Relaxed structures from a DFT study of interstitial Zn at the Ga core of the 90° Shockley partial in GaSb (F-43m)

They can include metastable forms and reference structures, such as a clean host or a free molecule. Learned potentials proposed many of the starting structures, and made any amorphous part.

The defect in the dipole's cell (Ga288Sb288Zn, charge +2), relaxed in r2SCAN:
577
Lattice="21.2393 -21.3152 0.0118 23.7565 21.3152 -0.032 0 0 17.3492" pbc="T T T"
Sb 22.113 -18.202 0.025
Ga 24.585 -17.298 0.03
Sb 16.972 -14.637 0.018
Sb 24.481 -14.645 0.019
Ga 19.48 -13.747 0.02
Ga 26.943 -13.706 0.019
Sb 11.881 -11.103 0.028
Sb 19.442 -11.085 0.013
Sb 26.916 -11.068 0.005
Ga 21.951 -10.203 0.01
Sb 29.426 -7.563 -0.006
Sb 21.984 -7.543 0.005
Ga 9.296 -6.662 0.029
Ga 16.982 -6.655 0
Ga 24.491 -6.653 0.001
Ga 31.916 -6.698 0.016
Sb 9.199 -3.995 0.039
Sb 24.611 -3.993 -0.004
Sb 31.964 -4.049 0.014
Ga 4.141 -3.101 0.031
Ga 27.122 -3.096 -0.009
Sb 20.019 -0.458 -0.006
Sb 22.865 3.109 -0.011
Sb 38.349 3.063 0.01
Sb 8.248 3.168 0.004
Ga 25.39 4.015 -0.007
Ga 40.844 4.019 -0.002
Sb 33.098 6.601 0.027
Sb 18.101 6.742 -0.002
Sb 25.504 6.67 -0.003
Ga 28.026 7.546 0.003
Ga 35.628 7.516 0
Ga 20.587 7.598 -0.008
Sb 13.128 10.202 -0.011
Sb 20.588 10.236 0
Sb 28.061 10.209 0.002
Ga 15.614 11.059 0.027
Ga 23.074 11.123 -0.007
Ga 30.578 11.085 0.018
Sb 23.026 13.775 -0.007
Sb 30.545 13.755 0.004
Ga 18.055 14.58 -0.013
Ga 25.517 14.661 -0.006
Sb 25.404 17.317 -0.011
Ga 20.399 18.186 -0.011
Sb 3.76 -0.445 0.125
Ga 1.214 0.455 0.051
Ga 8.458 0.511 0.106
Ga 33.075 3.908 0.071
Sb 15.583 13.692 0.068
Ga 34.464 -3.26 0.189
Sb 34.982 -0.681 0.697
Zn 11.804 0.613 1.838
Sb 37.619 -0.655 1.922
Ga 13.164 -6.597 2.117
Sb 13.217 -3.909 2.066
Ga 15.82 -3.05 2.113
Sb 31.103 -0.498 2.12
Sb 16.235 -0.395 2.136
Sb 23.735 -0.445 2.143
Ga 18.793 0.46 2.137
Ga 26.287 0.461 2.089
Ga 42.504 0.475 2.148
Sb 26.642 3.106 2.148
Sb 11.848 3.213 2.075
Ga 14.312 4.116 2.139
Ga 9.408 7.61 2.124
Sb 18.385 -18.19 2.187
Ga 20.872 -17.287 2.194
Sb 20.749 -14.636 2.185
Sb 28.183 -14.604 2.171
Ga 15.656 -13.799 2.187
Ga 23.239 -13.749 2.185
Sb 15.651 -11.111 2.18
Sb 23.199 -11.095 2.175
Sb 30.625 -11.084 2.155
Ga 33.125 -10.274 2.165
Ga 10.618 -10.185 2.203
Ga 18.174 -10.21 2.184
Ga 25.686 -10.197 2.178
Sb 33.113 -7.652 2.166
Sb 10.623 -7.489 2.197
Sb 18.212 -7.535 2.185
Sb 25.713 -7.548 2.169
Ga 20.741 -6.658 2.175
Ga 28.208 -6.673 2.162
Sb 5.451 -3.969 2.207
Sb 20.866 -3.994 2.177
Sb 28.302 -4.018 2.159
Ga 38.002 -3.268 2.171
Ga 30.796 -3.155 2.186
Ga 23.395 -3.093 2.162
Ga 7.959 -3.03 2.249
Sb 4.587 3.105 2.188
Sb 19.155 3.107 2.164
Ga 36.934 3.858 2.172
Ga 21.66 4.006 2.161
Ga 29.212 3.966 2.159
Ga 7.01 4.079 2.166
Sb 29.296 6.639 2.163
Sb 36.885 6.566 2.162
Sb 14.347 6.737 2.166
Sb 21.768 6.663 2.163
Ga 31.84 7.496 2.21
Ga 16.845 7.562 2.171
Ga 24.268 7.565 2.165
Sb 16.852 10.194 2.188
Sb 24.306 10.225 2.166
Sb 31.864 10.19 2.185
Ga 19.331 11.09 2.17
Ga 26.811 11.116 2.168
Sb 19.288 13.735 2.171
Sb 26.785 13.779 2.166
Ga 21.762 14.637 2.164
Ga 29.292 14.678 2.176
Sb 21.647 17.289 2.155
Ga 24.115 18.195 2.156
Sb 23.764 20.853 2.172
Ga 35.588 -6.81 2.278
Ga 5.073 0.465 2.276
Sb 34.289 3.008 2.294
Sb 35.559 -4.181 2.378
Sb 7.679 -0.358 2.467
Ga 33.547 0.444 2.613
Sb 12.598 -0.467 4.042
Ga 29.872 0.448 4.24
Ga 38.647 0.453 4.205
Sb 19.446 -11.097 4.346
Sb 26.903 -11.113 4.343
Ga 14.393 -10.175 4.34
Ga 21.953 -10.213 4.344
Ga 29.383 -10.245 4.331
Sb 21.988 -7.554 4.337
Sb 29.38 -7.616 4.332
Sb 14.409 -7.481 4.322
Ga 31.879 -6.845 4.335
Ga 24.49 -6.656 4.335
Ga 16.948 -6.599 4.339
Sb 31.88 -4.23 4.329
Sb 24.608 -4.002 4.326
Sb 17.031 -3.916 4.339
Ga 12.029 -3.059 4.291
Ga 19.61 -3.078 4.33
Ga 27.114 -3.112 4.326
Sb 27.386 -0.458 4.297
Sb 41.221 -0.463 4.252
Ga 1.238 0.463 4.338
Ga 22.502 0.46 4.32
Sb 15.437 3.114 4.295
Sb 22.871 3.106 4.325
Sb 38.319 3.096 4.325
Ga 17.934 3.996 4.326
Ga 25.4 4.007 4.317
Ga 40.841 4.006 4.316
Ga 10.656 4.157 4.289
Sb 18.036 6.646 4.337
Sb 25.516 6.67 4.326
Sb 10.652 6.771 4.282
Ga 20.529 7.539 4.329
Ga 35.629 7.499 4.342
Ga 13.133 7.609 4.334
Ga 28.039 7.557 4.327
Sb 13.123 10.229 4.339
Sb 20.56 10.188 4.332
Sb 28.084 10.229 4.331
Ga 23.047 11.095 4.334
Ga 30.605 11.13 4.344
Sb 23.008 13.75 4.332
Sb 30.607 13.818 4.338
Ga 18.054 14.601 4.349
Ga 25.498 14.641 4.331
Sb 25.38 17.296 4.326
Ga 20.406 18.202 4.319
Sb 22.123 -18.2 4.36
Ga 24.595 -17.298 4.37
Sb 16.97 -14.651 4.351
Sb 24.477 -14.651 4.354
Ga 19.479 -13.759 4.352
Ga 26.95 -13.755 4.355
Sb 11.881 -11.117 4.364
Ga 9.371 -6.531 4.374
Sb 39.215 -4.069 4.364
Sb 9.379 -3.822 4.386
Ga 4.106 -3.119 4.363
Sb 3.747 -0.46 4.37
Sb 19.927 -0.427 4.357
Ga 15.086 0.465 4.355
Sb 30.436 3.062 4.356
Sb 8.205 3.238 4.352
Sb 33.092 6.589 4.41
Ga 15.623 11.041 4.366
Sb 15.603 13.665 4.407
Ga 34.289 -3.287 4.543
Ga 33.058 3.894 4.469
Ga 8.794 0.679 4.758
Sb 33.801 -0.694 5.067
Ga 11.047 0.64 5.829
Sb 31.151 -0.671 6.258
Sb 37.663 -0.504 6.438
Ga 42.483 0.458 6.426
Sb 11.821 3.14 6.404
Sb 18.359 -18.203 6.521
Ga 20.855 -17.305 6.528
Sb 20.738 -14.649 6.525
Sb 28.184 -14.607 6.537
Ga 23.232 -13.764 6.525
Ga 15.704 -13.746 6.519
Sb 15.674 -11.076 6.505
Sb 23.189 -11.109 6.516
Sb 30.629 -11.092 6.5
Ga 10.619 -10.184 6.532
Ga 18.191 -10.19 6.506
Ga 25.677 -10.217 6.51
Ga 33.118 -10.248 6.521
Sb 25.697 -7.57 6.506
Sb 33.109 -7.624 6.529
Sb 10.626 -7.489 6.537
Sb 18.223 -7.523 6.492
Ga 20.748 -6.651 6.498
Ga 28.191 -6.717 6.507
Ga 13.163 -6.586 6.517
Sb 28.255 -4.074 6.502
Sb 5.413 -4.012 6.523
Sb 20.87 -3.992 6.484
Sb 13.213 -3.9 6.521
Ga 30.742 -3.271 6.478
Ga 37.96 -3.168 6.512
Ga 7.901 -3.061 6.534
Ga 23.399 -3.095 6.49
Ga 15.798 -3.013 6.543
Sb 23.726 -0.446 6.481
Ga 18.665 0.455 6.546
Ga 26.244 0.478 6.475
Sb 4.588 3.116 6.527
Sb 19.128 3.093 6.495
Sb 26.618 3.119 6.496
Ga 14.297 4.029 6.476
Ga 21.642 3.993 6.488
Ga 29.17 4.003 6.493
Ga 37.04 3.987 6.531
Ga 7.029 4.076 6.543
Sb 14.332 6.67 6.484
Sb 21.758 6.652 6.496
Sb 29.28 6.666 6.506
Sb 36.951 6.654 6.509
Ga 16.822 7.535 6.508
Ga 24.262 7.548 6.494
Ga 31.817 7.537 6.545
Ga 9.417 7.594 6.47
Sb 16.844 10.174 6.531
Sb 24.299 10.206 6.499
Sb 31.856 10.217 6.521
Ga 19.328 11.064 6.502
Ga 26.804 11.092 6.5
Sb 19.297 13.707 6.501
Sb 26.768 13.754 6.498
Ga 21.761 14.644 6.499
Ga 29.271 14.643 6.501
Sb 21.652 17.302 6.492
Ga 24.122 18.207 6.494
Sb 23.791 20.869 6.472
Ga 35.595 -6.799 6.58
Sb 35.565 -4.17 6.649
Sb 7.311 -0.444 6.638
Ga 4.836 0.455 6.578
Sb 34.521 3.061 6.638
Sb 16.056 -0.35 6.681
Ga 35.236 0.489 6.948
Sb 11.028 -0.435 8.291
Ga 30.139 0.451 8.535
Ga 11.697 -3.03 8.578
Sb 20.008 -0.457 8.637
Sb 27.552 -0.457 8.572
Sb 41.381 -0.467 8.632
Ga 38.899 0.436 8.557
Ga 22.524 0.462 8.636
Sb 30.476 3.092 8.632
Ga 10.674 4.098 8.578
Sb 10.651 6.718 8.627
Ga 13.133 7.57 8.648
Sb 22.117 -18.204 8.7
Ga 24.591 -17.302 8.702
Sb 16.973 -14.639 8.692
Sb 24.485 -14.648 8.696
Ga 19.479 -13.746 8.691
Ga 26.95 -13.714 8.691
Sb 11.88 -11.103 8.704
Sb 19.441 -11.083 8.681
Sb 26.919 -11.075 8.684
Ga 14.404 -10.206 8.68
Ga 21.95 -10.202 8.68
Ga 29.414 -10.219 8.677
Sb 29.428 -7.572 8.679
Sb 14.446 -7.528 8.658
Sb 21.982 -7.543 8.671
Ga 24.489 -6.652 8.671
Ga 31.915 -6.699 8.689
Ga 9.294 -6.639 8.703
Ga 16.98 -6.647 8.67
Sb 31.964 -4.05 8.689
Sb 39.205 -4.099 8.657
Sb 9.199 -3.975 8.709
Sb 17.102 -3.984 8.655
Sb 24.61 -3.992 8.661
Ga 4.133 -3.108 8.704
Ga 19.654 -3.104 8.661
Ga 27.121 -3.096 8.661
Ga 1.207 0.452 8.72
Sb 8.264 3.107 8.678
Sb 22.859 3.107 8.659
Sb 38.349 3.062 8.685
Sb 15.526 3.237 8.665
Ga 33.076 3.909 8.745
Ga 25.385 4.013 8.663
Ga 40.844 4.018 8.672
Ga 18.006 4.063 8.663
Sb 33.098 6.601 8.701
Sb 18.072 6.694 8.673
Sb 25.502 6.668 8.669
Ga 28.024 7.546 8.677
Ga 35.628 7.517 8.675
Ga 20.557 7.571 8.667
Sb 13.125 10.192 8.659
Sb 20.575 10.215 8.675
Sb 28.06 10.208 8.676
Ga 15.61 11.054 8.698
Ga 23.062 11.11 8.668
Ga 30.577 11.088 8.692
Sb 15.582 13.688 8.742
Sb 23.019 13.764 8.668
Sb 30.547 13.757 8.679
Ga 18.053 14.578 8.66
Ga 25.509 14.653 8.668
Sb 25.398 17.31 8.664
Ga 20.399 18.184 8.663
Sb 3.744 -0.453 8.783
Ga 8.562 0.43 8.783
Ga 34.464 -3.261 8.864
Ga 14.944 0.677 8.962
Sb 34.982 -0.682 9.372
Ga 12.678 0.643 10.021
Sb 37.62 -0.656 10.597
Sb 13.227 -3.863 10.695
Ga 26.302 0.463 10.747
Sb 11.918 3.138 10.692
Sb 28.189 -14.62 10.846
Sb 23.196 -11.093 10.847
Sb 30.635 -11.122 10.841
Ga 33.122 -10.275 10.831
Ga 25.683 -10.195 10.849
Sb 33.11 -7.654 10.838
Sb 18.216 -7.541 10.85
Sb 25.711 -7.545 10.841
Ga 20.743 -6.662 10.843
Ga 28.205 -6.668 10.836
Ga 13.17 -6.558 10.783
Sb 20.874 -4 10.835
Sb 28.299 -4.014 10.833
Ga 38.001 -3.27 10.845
Ga 23.401 -3.094 10.829
Ga 15.858 -3.044 10.803
Sb 31.097 -0.497 10.792
Sb 16.424 -0.426 10.846
Sb 23.759 -0.447 10.785
Ga 18.918 0.458 10.84
Ga 42.501 0.473 10.822
Sb 19.163 3.11 10.831
Sb 26.647 3.109 10.816
Ga 36.933 3.856 10.846
Ga 21.661 4.01 10.832
Ga 29.216 3.97 10.83
Ga 7.025 4.061 10.804
Ga 14.313 4.169 10.798
Sb 29.3 6.643 10.836
Sb 36.884 6.565 10.836
Sb 21.771 6.663 10.834
Sb 14.363 6.773 10.836
Ga 9.428 7.557 10.808
Ga 16.859 7.576 10.842
Ga 24.269 7.566 10.838
Sb 24.305 10.224 10.84
Ga 19.335 11.095 10.843
Ga 26.809 11.113 10.842
Sb 19.289 13.739 10.844
Sb 26.781 13.775 10.84
Ga 21.763 14.639 10.838
Ga 29.287 14.671 10.849
Sb 21.647 17.29 10.83
Ga 24.113 18.195 10.831
Sb 23.76 20.852 10.844
Sb 18.384 -18.191 10.861
Ga 20.87 -17.287 10.864
Sb 20.746 -14.635 10.857
Ga 15.656 -13.802 10.862
Ga 23.236 -13.747 10.855
Sb 15.653 -11.114 10.854
Ga 10.622 -10.17 10.876
Ga 18.175 -10.214 10.854
Sb 10.632 -7.471 10.865
Sb 5.439 -3.98 10.881
Ga 30.794 -3.154 10.859
Ga 7.946 -3.049 10.919
Ga 5.028 0.457 10.939
Sb 4.59 3.103 10.865
Ga 31.843 7.502 10.883
Sb 16.858 10.204 10.86
Sb 31.868 10.197 10.858
Ga 35.586 -6.812 10.95
Sb 34.287 3.008 10.968
Sb 35.557 -4.183 11.052
Sb 7.606 -0.39 11.087
Ga 33.543 0.444 11.286
Sb 12.709 -0.383 12.567
Ga 12.071 -2.984 12.917
Sb 41.221 -0.463 12.928
Ga 29.869 0.449 12.914
Ga 38.647 0.451 12.88
Sb 15.462 3.13 12.941
Ga 10.675 4.036 12.86
Sb 22.119 -18.199 13.033
Ga 24.588 -17.293 13.035
Sb 16.969 -14.653 13.025
Sb 24.471 -14.647 13.026
Ga 19.478 -13.759 13.025
Ga 26.944 -13.754 13.017
Sb 11.882 -11.113 13.035
Sb 19.445 -11.098 13.019
Sb 26.902 -11.112 13.013
Ga 14.394 -10.17 13.011
Ga 21.952 -10.212 13.017
Ga 29.384 -10.247 12.997
Sb 21.987 -7.554 13.01
Sb 29.378 -7.617 13.003
Sb 14.415 -7.474 12.982
Ga 31.878 -6.846 13.008
Ga 24.488 -6.653 13.008
Ga 16.964 -6.624 13.015
Ga 9.385 -6.511 13.043
Sb 31.878 -4.231 13.003
Sb 39.214 -4.069 13.039
Sb 17.069 -3.952 13.004
Sb 24.608 -3.998 12.999
Sb 9.407 -3.793 13.048
Ga 4.103 -3.123 13.037
Ga 19.646 -3.094 13.003
Ga 27.113 -3.104 12.998
Sb 3.725 -0.466 13.042
Sb 20.078 -0.453 13.012
Sb 27.381 -0.451 12.97
Ga 1.222 0.464 13.015
Ga 15.205 0.464 12.99
Ga 22.605 0.462 12.991
Sb 22.894 3.114 12.989
Sb 30.436 3.063 13.03
Sb 38.317 3.095 12.999
Sb 8.189 3.231 13.037
Ga 17.955 4.009 12.992
Ga 25.416 4.015 12.988
Ga 40.84 4.004 12.99
Sb 10.684 6.684 12.974
Sb 18.052 6.658 13.006
Sb 25.526 6.677 12.997
Ga 20.542 7.546 13.002
Ga 35.629 7.501 13.016
Ga 13.135 7.626 12.994
Ga 28.048 7.565 13
Sb 13.114 10.241 13.011
Sb 20.566 10.195 13.006
Sb 28.091 10.237 13.004
Ga 15.621 11.041 13.037
Ga 23.052 11.098 13.008
Ga 30.613 11.14 13.017
Sb 23.009 13.752 13.007
Sb 30.618 13.83 13.01
Ga 18.053 14.601 13.022
Ga 25.498 14.64 13.006
Sb 25.377 17.295 13.002
Ga 20.406 18.202 12.994
Ga 33.057 3.896 13.143
Sb 33.092 6.591 13.084
Sb 15.601 13.665 13.081
Ga 34.287 -3.287 13.217
Ga 8.618 0.653 13.357
Sb 33.797 -0.694 13.742
Ga 10.948 0.617 14.271
Sb 31.147 -0.67 14.934
Sb 37.662 -0.504 15.113
Ga 42.482 0.458 15.104
Ga 14.374 4.121 15.109
Ga 9.417 7.585 15.122
Sb 18.357 -18.203 15.196
Ga 20.852 -17.303 15.202
Sb 20.735 -14.648 15.199
Sb 28.176 -14.588 15.205
Ga 23.228 -13.761 15.199
Ga 15.703 -13.746 15.192
Sb 15.674 -11.075 15.176
Sb 23.186 -11.107 15.191
Sb 30.63 -11.096 15.16
Ga 10.625 -10.179 15.204
Ga 18.194 -10.198 15.186
Ga 25.674 -10.215 15.181
Ga 33.117 -10.245 15.198
Sb 25.694 -7.567 15.179
Sb 33.107 -7.621 15.205
Sb 10.637 -7.479 15.205
Sb 18.229 -7.534 15.174
Ga 20.754 -6.658 15.178
Ga 28.188 -6.71 15.175
Ga 13.177 -6.573 15.175
Sb 28.251 -4.067 15.174
Sb 5.416 -4.011 15.197
Sb 20.883 -3.999 15.168
Sb 13.241 -3.871 15.157
Ga 30.74 -3.271 15.153
Ga 37.959 -3.168 15.187
Ga 7.917 -3.082 15.199
Ga 23.41 -3.095 15.171
Ga 15.854 -3.049 15.205
Sb 16.315 -0.4 15.2
Sb 23.753 -0.447 15.181
Ga 4.803 0.463 15.246
Ga 18.862 0.465 15.169
Ga 26.263 0.481 15.165
Sb 4.577 3.123 15.197
Sb 11.886 3.135 15.17
Sb 19.173 3.115 15.154
Sb 26.623 3.123 15.173
Ga 21.678 4.008 15.155
Ga 29.174 4.007 15.17
Ga 37.039 3.987 15.206
Ga 7.008 4.101 15.216
Sb 14.351 6.741 15.151
Sb 21.776 6.665 15.169
Sb 29.284 6.67 15.181
Sb 36.951 6.654 15.182
Ga 31.82 7.541 15.22
Ga 16.853 7.564 15.175
Ga 24.278 7.557 15.167
Sb 16.854 10.196 15.205
Sb 24.307 10.214 15.173
Sb 31.861 10.223 15.195
Ga 19.339 11.077 15.175
Ga 26.811 11.098 15.174
Sb 19.301 13.717 15.175
Sb 26.772 13.759 15.172
Ga 29.277 14.643 15.173
Ga 21.765 14.651 15.173
Sb 21.653 17.306 15.168
Ga 24.123 18.21 15.17
Sb 23.791 20.871 15.154
Ga 35.594 -6.799 15.255
Sb 35.564 -4.17 15.324
Sb 7.279 -0.462 15.322
Sb 34.52 3.061 15.312
Ga 35.235 0.489 15.621
Ga 12.917 1.059 16.668
Sb 10.891 -0.597 16.896
Ga 38.897 0.437 17.232
Ga 30.14 0.451 17.216
Ga 29.409 -10.207 17.334
Sb 14.444 -7.525 17.326
Sb 39.205 -4.097 17.332
Sb 17.112 -3.99 17.343
Ga 11.744 -3.158 17.274
Ga 19.664 -3.106 17.341
Sb 27.554 -0.456 17.265
Sb 41.379 -0.466 17.31
Ga 22.535 0.464 17.333
Ga 15.28 0.783 17.319
Sb 30.475 3.092 17.31
Sb 15.609 3.369 17.319
Ga 18.105 4.125 17.332
Ga 10.659 4.159 17.305
Sb 10.644 6.768 17.296
Ga 13.139 7.581 17.333
Ga 14.404 -10.205 17.35
